Computed values

Formula, Symmetry, Case, Theory, Remark, Result
monoclinic CaOCl, C2/m, -, PBEsol+D3, -, volume 18.4 Å³ per atom
InAlO2, P63/mmc, -, RPA@r²SCAN, -, energy of formation -2.43 eV per atom
hexagonal La2InCuSi2, P-6m2, on the lattice of La2AgCuSi2, DFT (r2SCAN), -, "density of states within about 0.2 eV of the Fermi level 0.671 states/eV per atom; Drude plasma energy (mean over directions) 2.805 eV; Drude plasma energy (in the basal plane) 3.146 eV; resistivity times mean free path, ρλ (mean over directions) 19.51 10⁻¹⁶ Ω m²; resistivity times mean free path, ρλ (in the basal plane) 16.29 10⁻¹⁶ Ω m²"
tetragonal CaPdPtGe2, I-4m2, -, DFT (r2SCAN), -, "density of states within about 0.2 eV of the Fermi level 0.499 states/eV per atom; Drude plasma energy (mean over directions) 5.321 eV; Drude plasma energy (in the basal plane) 5.264 eV; Drude plasma energy (along c) 5.431 eV; resistivity times mean free path, ρλ (mean over directions) 11.57 10⁻¹⁶ Ω m²; resistivity times mean free path, ρλ (in the basal plane) 10.96 10⁻¹⁶ Ω m²"
monoclinic ordered CaS0.8Se0.2, C2/m, -, r²SCAN+rVV10, -, calculated smallest direct gap 3.108 eV
rhombohedral La2Rh3Ge, R-3m, -4.5% biaxial strain in the (0001) plane, hybrid DFT (HSE06), -, lowest optical phonon at the zone centre (negative if imaginary) 70.19 cm⁻¹
triclinic Si3GeTe4I4, P1, -0.75% biaxial strain in the (010) plane, sX-LDA, -, calculated band gap 1.00 eV
cubic ordered Mg0.75Hg0.25Te, P-43m, -, PBEsol+D3, doubtful: it includes the strain energy of another functional's geometry, energy of mixing from HgTe and MgTe in the F-43m structure 9.491 meV/atom